a-InGaZnO4 at a low density of 5.24 g/cm³, In atom (bonded to 5 O; to 4 O without the defect; 3.15 Å from the defect) at an O vacancy (charge +2; the missing O was bonded to 2 In and 2 Zn; nearest metals Zn at 2.3 Å, Zn at 3.1 Å, In at 3.1 Å and In at 3.2 Å) by HSE06 on r²SCAN geometries (remark: such values missed their lab check, which had only other elements; a learned potential made the glass) -> quadrupole coupling constant C_Q of ¹¹⁵In 255 MHz